Computed values

At the rev-vdW-DF2//r²SCAN+rVV10 level, the reaction GeH4(g) → GeH3* + H* (dissociative adsorption) at two neighbouring atoms of a step's edge (bare Si and bare Si) on 2×1-reconstructed Si(001) with unrebonded SB steps, otherwise H-terminated (4.73 nm² cell) (remark: not checked against measurements) shows an adsorption energy before reaction (negative if bound) of -0.21 eV and a reaction energy (from the separated reactants to the product) of -2.41 eV. According to r²SCAN+rVV10, the etch step CH3F(g) → CH3 (on 3 Ti) + F (on 3 Ti) (CH3F breaking its C-F bond) on bare Ti(0001) (1.19 nm² cell) (remark: not checked against measurements; r2SCAN+rVV10's magnetism here may be an artefact) has an adsorption energy before reaction (negative if bound) of -0.41 eV and a reaction energy (from the separated reactants to the product) of -4.46 eV. According to HSE06-D3(BJ)//r²SCAN+rVV10, the reaction SiMe3(NMe2) → SiMe3* + NMe2* (dissociative adsorption) on clean a-HfO$_{2}$ slab (1.19 nm² cell) (remark: not checked against measurements; one patch of a glass that a learned potential made) has an adsorption energy before reaction (negative if bound) of -1.85 eV, a reaction energy (from the separated reactants to the product) of -2.56 eV and a reaction energy (from the separated reactants to the product, at the best site found) of -2.87 eV. At the HSE06-D3(BJ)//r²SCAN+rVV10 level, the reaction O-AlEt2* + NH3 → O-AlEt(NH2)* + C2H6 (co-reactant's ligand exchange; following O-H* + AlEt3 → O-AlEt2* + C2H6; the grafted Al is bonded to one O and one OH of the surface) on α-cristobalite SiO2(101) with 4.9 single silanols per nm² (1.63 nm² cell) (remark: not checked against measurements) shows an adsorption energy before reaction (negative if bound) of -1.09 eV, a reaction energy (from the separated reactants to the separated products) of -0.56 eV, a reaction energy (from the separated reactants to the separated products, at the best site found) of -1.26 eV, a reaction energy (from the separated reactants to the adsorbed products, before desorption) of -0.86 eV and a desorption energy of the gaseous product of 0.30 eV. According to rev-vdW-DF2//r²SCAN+rVV10, the reaction GeH4(g) + H* → GeH3* + H2(g) (exchange with a surface group; the molecule's Ge atom gives one of its own H atoms to the leaving group, and takes the surface's) at a surface Ge atom next to Si on H-covered Si(001)-2×1 (2.36 nm² cell) (remark: not checked against measurements) has an adsorption energy before reaction (negative if bound) of -0.19 eV, a reaction energy (from the separated reactants to the separated products) of -0.48 eV, a reaction energy (from the separated reactants to the adsorbed products, before desorption) of -0.51 eV and a desorption energy of the gaseous product of 0.03 eV. According to ωB97M-V//r²SCAN+rVV10, the reaction N-AlMe(OiPr)* + H → N-Al(OiPr)(CH2)* + H2 (hydrogen abstraction by a radical; following N-H* + AlMe2(OiPr) → N-AlMe(OiPr)* + CH4; the grafted Al is bonded to one N and one NH2 of the surface) on NH$_{2}$- and H-covered AlN(10$\bar{1}$0), each outermost Al bearing one NH$_{2}$ and each outermost N one H (0.93 nm² cell) (remark: not checked against measurements) has an adsorption energy before reaction (negative if bound) of -0.04 eV, a reaction energy (from the separated reactants to the separated products) of -0.15 eV, a reaction energy (from the separated reactants to the adsorbed products, before desorption) of -0.22 eV and a desorption energy of the gaseous product of 0.06 eV. According to HSE06-D3(BJ)//r²SCAN+rVV10, the etch step (*N)2ZrF2 + H2O(g) → (*N)ZrF2(OH) + *NH (H2O breaking the Zr-N back bond; once the site has reacted with 1 HF; Zr in place of the reacting Si atom; the site also has a dative bond to *NH; the site also has a dative bond to *NH2) on β-Si3N4(0001) with 6.0 NH2 and 6.0 NH per nm² (1.50 nm² cell) (remark: not checked against measurements) has an adsorption energy before reaction (negative if bound) of -0.61 eV and a reaction energy (from the separated reactants to the product) of -0.57 eV. At the HSE06-D3(BJ)//r²SCAN+rVV10 with a ωB97M-V cluster correction level, the reaction NH2(g) + H* → NH3(g) (abstraction by a radical) at a surface Si atom on (0001)-oriented 4H-SiC with its surface capped by H atoms (0.98 nm² cell) (remark: not checked against measurements) shows an adsorption energy before reaction (negative if bound) of -0.11 eV, a reaction energy (from the separated reactants to the separated products) of -0.77 eV, a reaction energy (from the separated reactants to the adsorbed products, before desorption) of -0.88 eV and a desorption energy of the gaseous product of 0.11 eV. At the ωB97M-V//r²SCAN+rVV10 level, the ligand transfer F* + SiCl(CH3)3 → Cl* + SiF(CH3)3, which hands Cl to a top Zn atom (originally bonded to 4 F and 1 O) on fluorinated hexagonal wurtzite (P6_3mc) ZnO(10$\bar{1}$0) with 11.9 F/nm² (1.34 nm² cell) (remark: not checked against measurements; the surface is metastable, as it has a lower form) shows an adsorption energy before reaction (negative if bound) of -0.69 eV, a reaction energy (from the separated reactants to the separated products) of -0.91 eV, a reaction energy (from the separated reactants to the adsorbed products, before desorption) of -1.16 eV and a desorption energy of the gaseous product of 0.25 eV. At the ωB97M-V//r²SCAN+rVV10 level, the reaction Mg(C5H5)2(g) → MgC5H5* + C5H5* (dissociative adsorption; MgC5H5 goes to the Ga atom and C5H5 to the P atom) at two top atoms that surface each other across a trough (bare Ga and bare P) on unpassivated clean GaP(110) surface (1.25 nm² cell) (remark: not checked against measurements) shows an adsorption energy before reaction (negative if bound) of -1.10 eV and a reaction energy (from the separated reactants to the product) of -0.17 eV. According to HSE06-D3(BJ)//r²SCAN+rVV10, the etch step (*Ge)2(*GeCl)GeCl + H2O(g) → (*Ge)2(*GeCl)Ge(OH) + HCl(g) (H2O replacing Cl) on Ge(100)-2×1 with the dangling bond of every dimer atom saturated by one Cl (1.28 nm² cell) (remark: not checked against measurements) has an adsorption energy before reaction (negative if bound) of -0.50 eV, a reaction energy (from the separated reactants to the separated products) of 0.65 eV, a reaction energy (from the separated reactants to the adsorbed products, before desorption) of 0.37 eV and a desorption energy of the gaseous product of 0.28 eV. According to r²SCAN+rVV10, the etch step HCl(g) → Cl (on 3 Mo) + H (on 3 Mo) (HCl breaking its H-Cl bond) on pristine Mo(110) surface (1.12 nm² cell) (remark: not checked against measurements) has an adsorption energy before reaction (negative if bound) of -0.43 eV and a reaction energy (from the separated reactants to the product) of -2.63 eV. At the r²SCAN+rVV10 level, the etch step CF4(g) → CF3 (on 1 Pd) + F (on 3 Pd) (CF4 breaking its C-F bond) on pristine Pd(111) surface (1.05 nm² cell) (remark: not checked against measurements; r2SCAN+rVV10's magnetism here may be an artefact) shows an adsorption energy before reaction (negative if bound) of -0.27 eV and a reaction energy (from the separated reactants to the product) of 0.02 eV. At the HSE06-D3(BJ)//r²SCAN+rVV10 level, the reaction SiMe2(NMe2)2 → SiMe2(NMe2)* + NMe2* (dissociative adsorption) on bare α-Al$_{2}$O$_{3}$ surface with (0001) orientation (1.37 nm² cell) (remark: not checked against measurements) shows an adsorption energy before reaction (negative if bound) of -2.74 eV, a reaction energy (from the separated reactants to the product) of -2.81 eV and a reaction energy (from the separated reactants to the product, at the best site found) of -3.28 eV.